isolated system of one neutral niobium atom and one neutral platinum atom, most stable electronic state found within the spin-unrestricted approach
functional: scalar-relativistic r²SCAN
number of spin-up minus spin-down electrons with the atoms 1.4 Å apart: 3
number of spin-up minus spin-down electrons with the atoms 1.5 Å apart: 3
number of spin-up minus spin-down electrons with the atoms 1.6 Å apart: 3
number of spin-up minus spin-down electrons with the atoms 1.8 Å apart: 3
number of spin-up minus spin-down electrons with the atoms 2 Å apart: 3

isolated system of one neutral silver atom and one neutral tantalum atom, most stable electronic state found within the spin-unrestricted approach
functional: scalar-relativistic ωB97M-V
remark: unlike r2SCAN's
number of spin-up minus spin-down electrons with the atoms 0.7 Å apart: 4

isolated system of one neutral lithium atom and one neutral magnesium atom, most stable electronic state found within the spin-unrestricted approach
functional: scalar-relativistic r²SCAN
number of spin-up minus spin-down electrons with the atoms 0.6 Å apart: 1
number of spin-up minus spin-down electrons with the atoms 0.7 Å apart: 1
number of spin-up minus spin-down electrons with the atoms 0.8 Å apart: 1
number of spin-up minus spin-down electrons with the atoms 0.9 Å apart: 1
number of spin-up minus spin-down electrons with the atoms 1 Å apart: 1
number of spin-up minus spin-down electrons with the atoms 1.1 Å apart: 1

an isolated pair of neutral Te and Ba atoms, lowest electronic state found, spin-unrestricted
functional: scalar-relativistic r²SCAN
number of spin-up minus spin-down electrons with the atoms 1 Å apart: 2
number of spin-up minus spin-down electrons with the atoms 1.1 Å apart: 2
number of spin-up minus spin-down electrons with the atoms 1.2 Å apart: 2
number of spin-up minus spin-down electrons with the atoms 1.3 Å apart: 2
number of spin-up minus spin-down electrons with the atoms 1.4 Å apart: 2
number of spin-up minus spin-down electrons with the atoms 1.5 Å apart: 2

an isolated pair of neutral K and W atoms, lowest electronic state found, spin-unrestricted
functional: scalar-relativistic r²SCAN
number of spin-up minus spin-down electrons with the atoms 2.2 Å apart: 5
number of spin-up minus spin-down electrons with the atoms 2.4 Å apart: 5
number of spin-up minus spin-down electrons with the atoms 2.6 Å apart: 5
number of spin-up minus spin-down electrons with the atoms 2.8 Å apart: 5

an isolated pair of neutral La and Lu atoms, lowest electronic state found, spin-unrestricted
functional: scalar-relativistic Hartree-Fock
remark: unlike r2SCAN's
number of spin-up minus spin-down electrons with the atoms 2.2 Å apart: 4

an isolated pair of neutral Ag and Sn atoms, lowest electronic state found, spin-unrestricted
functional: scalar-relativistic ωB97M-V
remark: unlike r2SCAN's
number of spin-up minus spin-down electrons with the atoms 0.5 Å apart: 3

isolated system of one neutral niobium atom and one neutral bismuth atom, most stable electronic state found within the spin-unrestricted approach
functional: scalar-relativistic MP2
remark: unlike r2SCAN's
number of spin-up minus spin-down electrons with the atoms 1.3 Å apart: 0.00
number of spin-up minus spin-down electrons with the atoms 1.4 Å apart: 0.00
number of spin-up minus spin-down electrons with the atoms 2 Å apart: 0.00
number of spin-up minus spin-down electrons with the atoms 2.2 Å apart: 0.00
number of spin-up minus spin-down electrons with the atoms 2.4 Å apart: 0.00

isolated system of one neutral gallium atom and one neutral tungsten atom, most stable electronic state found within the spin-unrestricted approach
functional: scalar-relativistic MP2
remark: unlike r2SCAN's
number of spin-up minus spin-down electrons with the atoms 1.1 Å apart: 1

isolated system of one neutral scandium atom and one neutral krypton atom, most stable electronic state found within the spin-unrestricted approach
functional: scalar-relativistic r²SCAN
remark: spin-contaminated, so the true ground state's may differ
number of spin-up minus spin-down electrons with the atoms 3.5 Å apart: 1

isolated system of one neutral scandium atom and one neutral lanthanum atom, most stable electronic state found within the spin-unrestricted approach
functional: scalar-relativistic r²SCAN
number of spin-up minus spin-down electrons with the atoms 1.4 Å apart: 4
number of spin-up minus spin-down electrons with the atoms 1.5 Å apart: 4
number of spin-up minus spin-down electrons with the atoms 1.6 Å apart: 4
number of spin-up minus spin-down electrons with the atoms 1.8 Å apart: 4
number of spin-up minus spin-down electrons with the atoms 2 Å apart: 0.00
number of spin-up minus spin-down electrons with the atoms 2.2 Å apart: 0.00

isolated system of one neutral xenon atom and one neutral iridium atom, most stable electronic state found within the spin-unrestricted approach
functional: scalar-relativistic r²SCAN
number of spin-up minus spin-down electrons with the atoms 0.4 Å apart: 1
number of spin-up minus spin-down electrons with the atoms 0.45 Å apart: 1
number of spin-up minus spin-down electrons with the atoms 0.5 Å apart: 1
number of spin-up minus spin-down electrons with the atoms 0.6 Å apart: 3
number of spin-up minus spin-down electrons with the atoms 0.7 Å apart: 1
number of spin-up minus spin-down electrons with the atoms 0.8 Å apart: 1

isolated system of one neutral sodium atom and one neutral bromine atom, most stable electronic state found within the spin-unrestricted approach
functional: scalar-relativistic ωB97M-V
remark: unlike r2SCAN's
number of spin-up minus spin-down electrons with the atoms 0.3 Å apart: 0.00

an isolated pair of neutral O and V atoms, lowest electronic state found, spin-unrestricted
functional: scalar-relativistic r²SCAN
number of spin-up minus spin-down electrons with the atoms 0.9 Å apart: 3
number of spin-up minus spin-down electrons with the atoms 1 Å apart: 3
number of spin-up minus spin-down electrons with the atoms 1.1 Å apart: 3
number of spin-up minus spin-down electrons with the atoms 1.2 Å apart: 3
number of spin-up minus spin-down electrons with the atoms 1.3 Å apart: 3
number of spin-up minus spin-down electrons with the atoms 1.4 Å apart: 3

isolated system of one neutral scandium atom and one neutral manganese atom, most stable electronic state found within the spin-unrestricted approach
functional: scalar-relativistic CCSD(T)
remark: unlike r2SCAN's
number of spin-up minus spin-down electrons with the atoms 1.3 Å apart: 0.00

isolated system of one neutral arsenic atom and one neutral tantalum atom, most stable electronic state found within the spin-unrestricted approach
functional: scalar-relativistic r²SCAN
number of spin-up minus spin-down electrons with the atoms 0.35 Å apart: 0.00
number of spin-up minus spin-down electrons with the atoms 0.4 Å apart: 0.00
number of spin-up minus spin-down electrons with the atoms 0.45 Å apart: 0.00
number of spin-up minus spin-down electrons with the atoms 0.5 Å apart: 0.00
number of spin-up minus spin-down electrons with the atoms 0.6 Å apart: 0.00
number of spin-up minus spin-down electrons with the atoms 0.7 Å apart: 0.00

isolated system of one neutral magnesium atom and one neutral argon atom, most stable electronic state found within the spin-unrestricted approach
functional: scalar-relativistic r²SCAN
number of spin-up minus spin-down electrons with the atoms 1.8 Å apart: 0.00
number of spin-up minus spin-down electrons with the atoms 2 Å apart: 0.00
number of spin-up minus spin-down electrons with the atoms 2.2 Å apart: 0.00
number of spin-up minus spin-down electrons with the atoms 2.4 Å apart: 0.00
number of spin-up minus spin-down electrons with the atoms 2.6 Å apart: 0.00
number of spin-up minus spin-down electrons with the atoms 2.8 Å apart: 0.00

isolated system of one neutral scandium atom and one neutral bismuth atom, most stable electronic state found within the spin-unrestricted approach
functional: scalar-relativistic PBE0
remark: unlike r2SCAN's
number of spin-up minus spin-down electrons with the atoms 1.6 Å apart: 0.00

isolated system of one neutral potassium atom and one neutral cadmium atom, most stable electronic state found within the spin-unrestricted approach
functional: scalar-relativistic r²SCAN
remark: spin-contaminated, so the true ground state's may differ
number of spin-up minus spin-down electrons with the atoms 0.6 Å apart: 1

isolated system of one neutral iodine atom and one neutral mercury atom, most stable electronic state found within the spin-unrestricted approach
functional: scalar-relativistic Hartree-Fock
remark: unlike r2SCAN's
number of spin-up minus spin-down electrons with the atoms 0.6 Å apart: 5
number of spin-up minus spin-down electrons with the atoms 0.9 Å apart: 3

an isolated pair of neutral La and Tl atoms, lowest electronic state found, spin-unrestricted
functional: scalar-relativistic MP2
remark: unlike r2SCAN's
number of spin-up minus spin-down electrons with the atoms 1 Å apart: 2
number of spin-up minus spin-down electrons with the atoms 2.4 Å apart: 0.00

isolated system of one neutral helium atom and one neutral lutetium atom, most stable electronic state found within the spin-unrestricted approach
functional: scalar-relativistic r²SCAN
number of spin-up minus spin-down electrons with the atoms 0.25 Å apart: 3
number of spin-up minus spin-down electrons with the atoms 0.3 Å apart: 3
number of spin-up minus spin-down electrons with the atoms 0.35 Å apart: 3
number of spin-up minus spin-down electrons with the atoms 0.4 Å apart: 3
number of spin-up minus spin-down electrons with the atoms 0.45 Å apart: 3
number of spin-up minus spin-down electrons with the atoms 0.5 Å apart: 1

isolated system of one neutral titanium atom and one neutral germanium atom, most stable electronic state found within the spin-unrestricted approach
functional: scalar-relativistic PBE0
remark: unlike r2SCAN's
number of spin-up minus spin-down electrons with the atoms 2 Å apart: 2

an isolated pair of neutral Rh and Ir atoms, lowest electronic state found, spin-unrestricted
functional: scalar-relativistic Hartree-Fock
remark: unlike r2SCAN's
number of spin-up minus spin-down electrons with the atoms 0.7 Å apart: 4
number of spin-up minus spin-down electrons with the atoms 1.3 Å apart: 2
number of spin-up minus spin-down electrons with the atoms 1.4 Å apart: 2